First-principles data

At the r2SCAN level, NiAlF₇ (P2₁/c) shows a calculated band gap of 0.4 eV. According to G0W0 with spin-orbit coupling, ordered BaMg₀.₅Hg₀.₅PF (P4̄m2) has a calculated band gap of 2.0 eV. According to r2SCAN, GaZrNbO₆ (P321) has a calculated band gap of 3.6 eV. At the r2SCAN+rVV10 level, ZnAlSe₂ (P3̄m1) shows a calculated band gap of 1.6 eV. According to HSE06, Na10TaW2SbS16 (I-4) has a calculated band gap of 2.6 eV. At the HSE06 level, Ge(SeO3)(TeO3) (P213) shows a calculated band gap of 5.4 eV. At the r2SCAN+rVV10 level, (S₁₂)(CO₂) (R3̄m) shows a calculated band gap of 2.6 eV. At the HSE06 level, SrOsSi (P4/nmm) shows a calculated band gap of 0.0 eV.